## TiAu2Al in P63/mmc
vdW-DF2 results
density of states N(E) averaged over approximately E_F ± 0.2 eV: 0.909 states/eV per atom